Simulation summary

Task: estimate the DFT-LDA result for indium-doped zinc blende AlN, 16.7 at.% on the cation sublattice (zero external stress, random alloy modelled by one Al$_{40}$In$_8$N$_{48}$ SQS) (remark: not checked against measurements).
Answer: energy relative to the wurtzite phase -13.8 meV per formula unit

Task: estimate the HSE06 on r²SCAN+rVV10 geometries result for zinc blende AlN with Gd on 4.17% of the cation sites (stress-free, one quasi-random Al46Gd2N48 cell) (remark: not checked against measurements).
Answer: energy relative to the wurtzite phase 58.9 meV per formula unit